DFT results

With HISS, we obtain for the (100) face of LaIr₂GaGe [#129] (8.4 Å film) a calculated band gap of 0.00 eV.

Calculations on Mo at the Zn position in ZnTe (zinc telluride) [#181] (1 in 12) with PBEsol (remark: doubtful) yield a substitutional energy of 2.39 eV.

With PBEsol+DMFT, we obtain for CaMn₂As₂ [#164] a largest paramagnetic-state d-shell local moment at long times of 4.629 μ_B and a max. d-shell μ_inst of 4.670 μ_B.

With PBEsol, we obtain for Te at the B position (site 2 of 3) in hP12-tungsten diboride (1 in 32) a substitutional energy of 10.37 eV.